Computed values

| formula | symmetry | case | functional | remark | result | measured |
|---|---|---|---|---|---|---|
| tetragonal RbBr₃ (rubidium tribromide) | I4/mcm | gap: HSE06, wavelength: 589, thickness: 500 | an independent-particle absorption spectrum (r²SCAN+rVV10, shifted to HSE06's gap) | - | theoretical offset of the absorption edge above E_g 0.00 eV; polarization anisotropy of the absorption onset 2.07 eV; absorption coefficient at 589 nm 0.00 per μm; theoretical maximum solar cell efficiency for a film 500 nm thick 4.9 %; real refractive index (589 nm) 2.60; birefringence value (Δn) at λ = 589 nm 1.338 | - |
| orthorhombic TlCaI₃ | Cmcm | gap: HSE06, wavelength: 589, thickness: 500 | an independent-particle absorption spectrum (r²SCAN+rVV10, shifted to HSE06's gap) | - | theoretical offset of the absorption edge above E_g 0.29 eV; polarization anisotropy of the absorption onset 0.19 eV; absorption coefficient at 589 nm 0.00 per μm; theoretical maximum solar cell efficiency for a film 500 nm thick 0.0 %; real refractive index (589 nm) 2.23; birefringence value (Δn) at λ = 589 nm 0.025 | - |
| RbCuS | P63/mmc | gap: HSE06, wavelength: 589, thickness: 500 | an independent-particle absorption spectrum (r²SCAN+rVV10, shifted to HSE06's gap) | - | theoretical offset of the absorption edge above E_g 0.01 eV; polarization anisotropy of the absorption onset 2.12 eV; absorption coefficient at 589 nm 4.00 per μm; theoretical maximum solar cell efficiency for a film 500 nm thick 29.8 % | - |
| BaHgSe2 | Amm2 | gap: HSE06, wavelength: 589, thickness: 500 | an independent-particle absorption spectrum (r²SCAN+rVV10, shifted to HSE06's gap) | - | theoretical offset of the absorption edge above E_g 0.11 eV; polarization anisotropy of the absorption onset 0.11 eV; absorption coefficient at 589 nm 7.54 per μm; theoretical maximum solar cell efficiency for a film 500 nm thick 20.0 %; real refractive index (589 nm) 3.43; birefringence value (Δn) at λ = 589 nm 0.698 | - |
| orthorhombic WSb₂O₆ | Fmm2 | gap: HSE06, wavelength: 589, thickness: 500 | an independent-particle absorption spectrum (r²SCAN+D4, shifted to HSE06's gap) | - | theoretical offset of the absorption edge above E_g 0.95 eV; polarization anisotropy of the absorption onset 0.14 eV; absorption coefficient at 589 nm 0.00 per μm; theoretical maximum solar cell efficiency for a film 500 nm thick 0.7 %; real refractive index (589 nm) 2.33; birefringence value (Δn) at λ = 589 nm 0.093 | WSb2O6 (tungstibite, P21212): refractive index = 2.285 (single crystal, at 589 nm, least principal value) |
| rhombohedral NbSCl | R3m | gap: HSE06, wavelength: 589, thickness: 500 | an independent-particle absorption spectrum (r²SCAN, shifted to HSE06's gap) | - | theoretical offset of the absorption edge above E_g 0.02 eV; real refractive index (589 nm) 1.87; birefringence value (Δn) at λ = 589 nm 0.907 | - |
| monoclinic ZrS₃ (zirconium trisulfide) | P2₁/m | gap: own, wavelength: 589, thickness: 500 | r²SCAN | - | theoretical offset of the absorption edge above E_g 0.43 eV; theoretical Kane energy at the minimum direct band gap 0.00 eV; real refractive index (589 nm) 3.28; birefringence value (Δn) at λ = 589 nm 0.870 | - |
| Ca3AlSb3 | Cmce | gap: HSE06, wavelength: 589, thickness: 500 | an independent-particle absorption spectrum (r²SCAN+rVV10, shifted to HSE06's gap) | - | theoretical offset of the absorption edge above E_g 0.61 eV; real refractive index (589 nm) 3.94; birefringence value (Δn) at λ = 589 nm 0.232 | - |
| tetragonal Ca₂CoH₅ | I4mm | gap: HSE06, wavelength: 589, thickness: 500 | an independent-particle absorption spectrum (r²SCAN, shifted to HSE06's gap) | - | theoretical offset of the absorption edge above E_g 0.23 eV; polarization anisotropy of the absorption onset 0.06 eV; absorption coefficient at 589 nm 21.61 per μm; theoretical maximum solar cell efficiency for a film 500 nm thick 26.0 %; real refractive index (589 nm) 2.62; birefringence value (Δn) at λ = 589 nm 0.471 | - |
| monoclinic MgCdSi₂P₄ | Pc | gap: HSE06, wavelength: 589, thickness: 500 | an independent-particle absorption spectrum (r²SCAN, shifted to HSE06's gap) | - | theoretical offset of the absorption edge above E_g 0.48 eV; polarization anisotropy of the absorption onset 0.02 eV; absorption coefficient at 589 nm 0.00 per μm; theoretical maximum solar cell efficiency for a film 500 nm thick 5.8 %; real refractive index (589 nm) 3.17; birefringence value (Δn) at λ = 589 nm 0.048 | - |
| trigonal TmAgTe₂ | P3m1 | gap: HSE06, wavelength: 589, thickness: 500 | an independent-particle absorption spectrum (PBE, shifted to HSE06's gap) | 4f levels left out | theoretical offset of the absorption edge above E_g 0.87 eV; polarization anisotropy of the absorption onset 0.08 eV; absorption coefficient at 589 nm 0.00 per μm; theoretical maximum solar cell efficiency for a film 500 nm thick 6.5 %; real refractive index (589 nm) 3.43; birefringence value (Δn) at λ = 589 nm 0.090 | - |
| tetragonal SrCaFe₂O₄ | I4̄2m | gap: own, wavelength: 589, thickness: 500 | r²SCAN+U+rVV10 | - | theoretical offset of the absorption edge above E_g 0.31 eV; theoretical Kane energy at the minimum direct band gap 1.85 eV; real refractive index (589 nm) 2.47; birefringence value (Δn) at λ = 589 nm 0.561 | - |
| Mg2CoH5 | I4mm | gap: HSE06, wavelength: 589, thickness: 500 | an independent-particle absorption spectrum (r²SCAN, shifted to HSE06's gap) | - | theoretical offset of the absorption edge above E_g 1.62 eV; polarization anisotropy of the absorption onset 0.07 eV; absorption coefficient at 589 nm 0.00 per μm; theoretical maximum solar cell efficiency for a film 500 nm thick 2.8 %; real refractive index (589 nm) 2.67; birefringence value (Δn) at λ = 589 nm 0.494 | - |